DFT results

We ran DFT-r2SCAN on LiCN2H (R3) and found that its net magnetization is 0.00 μ_B/atom.

We ran DFT-r2SCAN on CaSb2S4 (R-3m) and found that its net magnetization is 0.00 μ_B/atom.

We ran rev-vdW-DF2 on Li3MgZn2Sb3 (Imm2) and found that its net magnetization is 0.00 μ_B/atom.

When HgGaBSe4 (I-4) is calculated with DFT-r2SCAN, the net magnetization is 0.00 μ_B/atom.

When Ra3Ba (Pm-3m) is calculated with DFT-r2SCAN, the net magnetization is 0.00 μ_B/atom.

When K2MgGeCl6 (Fm-3m) is calculated with r2SCAN+rVV10, the net magnetization is 0.00 μ_B/atom.

We ran r2SCAN+rVV10 on cotunnite-type SrCl2 and found that its net magnetization is 0.00 μ_B/atom.

We ran r2SCANh on AsP (P3m1) and found that its net magnetization is 0.00 μ_B/atom.

When PaPtP (P-6m2) is calculated with DFT-r2SCAN, the net magnetization is 0.00 μ_B/atom.

When Cs2PbO3 (Cmcm) is calculated with DFT-HSE06, the net magnetization is 0.00 μ_B/atom.

When LiBaBiTe (Imm2) is calculated with r2SCAN+rVV10, the net magnetization is 0.00 μ_B/atom.

When Tl2MgSiSe4 (C2) is calculated with r2SCAN+rVV10, the net magnetization is 0.00 μ_B/atom.